Calculated properties

SnF4(001) slab, ligand transfer F* + SiCl2(CH3)2 → Cl* + SiFCl(CH3)2, which hands Cl to a top Sn atom (originally bonded to 6 F), simulation cell with a 1.65 nm² cross-section parallel to the surface / r2SCAN+rVV10 / qTS(Sn) of the reacting atom (Bader) 2.75 e / qTS(F) of the reacting atom (Bader) -0.79 e / qTS(Si) of the reacting atom (Bader) 2.91 e / qTS(Cl) of the reacting atom (Bader) -0.54 e
β-Si3N4(0001) (NH2: 6.0 nm⁻², NH: 6.0 nm⁻²), etch step (*N)2(*NH)Sn(NH2) + HCl(g) → (*N)2(*NH)SnCl + NH3(g) (HCl replacing NH2; Sn in place of the reacting Si atom), computational cell spanning 1.50 nm² in the surface plane / r2SCAN+rVV10 (remark: the saddle covers only a later part of the step; charges from the smooth valence density) / atoms-in-molecules charge on the reacting tin atom in the transition structure 2.15 e / atoms-in-molecules charge on the reacting nitrogen atom in the transition structure -1.30 e / atoms-in-molecules charge on the reacting chlorine atom in the transition structure -0.65 e / atoms-in-molecules charge on the reacting hydrogen atom in the transition structure 0.46 e
bare rutile SnO2(110), ligand transfer O* + Hhfac → O-H* + hfac*, which hands hfac to a top Sn atom (originally bonded to 5 O), 1.29 nm² cell / r2SCAN+rVV10 (remark: sensitive to the slab's thickness) / qTS(Sn) of the reacting atom (Bader) 2.59 e / qTS(H) of the reacting atom (Bader) 0.68 e